{"compound": "Co(acac)2 adsorbed on Co/Si-terminated CoSi(100)", "system": "acac: acetylacetonate", "method": "rev-vdW-DF2", "longest C–O bond in the adsorbed species [Å]": 1.32}
{"compound": "Co(CH3C(O)CHC(CH2)O)(acac) adsorbed on Si-terminated CoSi2(111)", "system": "acac: acetylacetonate", "method": "rev-vdW-DF2", "longest C–O bond in the adsorbed species [Å]": 1.35, "longest Co–O bond in the adsorbed species [Å]": 2.08}